Calculated properties

Crystal	Case	Theory	Distance r(Cl–Ga) to the 2 nearest Ga atoms adjacent to Cl or to its site before relaxation [angstrom]	d(Cl–Ga) for the 3rd–4th closest Ga atoms among the neighbours of Cl and of its original site [angstrom]
zinc-blende GaP	Cl dopant on a P site, neutral charge state, relaxed off-site Cl configuration	PBEsol	2.39	2.87